* AgCRuY₂ (P4/mmm): MS-PBEl cell volume per atom 19.4 Å³ per atom
* CuNi₂Ti (I4̄m2): HSE06 (remark: doubtful: it includes the strain energy of another functional's geometry) formation energy per atom -0.29 eV atom⁻¹